Formula	Symmetry	System	Functional	Lowest zone-centre optic mode frequency (negative when imaginary) [cm⁻¹]
RhPt	#166	applied [1-100]–[11-20] shear of +3.6%	DFT (PBEsol)	121.7